When Bi$_{3}$CuO$_{6}$ [P2/m, No. 10] is calculated with r2SCANh, the net magnetization is 0.00 μB per atom.

We ran r2SCAN+rVV10 on BeSc$_{2}$Te$_{4}$ [Fd$\bar{3}$m, No. 227] and found that its net magnetization is 0.00 μB per atom.

When the (01-15) surface of FeNi2Ir2 [R-3m] is calculated with r²SCAN, the workfunction is 5.19 eV.

We ran r²SCAN on Sr$_{2}$[B(OH)$_{4}$](PO$_{4}$) [I$\bar{4}$, No. 82] and found that its E$_{form}$ is -2.33 eV atom⁻¹.

When Ca$_{3}$CdO$_{4}$ [I4/mmm, No. 139] is calculated with r²SCAN, the clamped-ion permittivity ε$_{∞}$ computed with the r2SCAN functional is 3.99.

We ran r²SCAN on NaRuSi [P4/nmm, No. 129] and found that its crystal density is 4.34 g/cm3, its cohesion energy is 4.35 eV atom⁻¹ and its DOS at E$_{F}$ is 0.383 per eV per atom.

When the (-115) surface of PdS2 [P-1] is calculated with r2SCAN+rVV10, the E$_{surf}$ is 0.76 J m⁻².

We ran r²SCAN on a (010)-oriented surface of CsLaTh$_{2}$O$_{6}$ [P2$_{1}$/m, No. 11] (atoms: as cut) and found that its semilocal IP is 4.43 eV and its semi-local DFT electron affinity (EA) is 0.92 eV.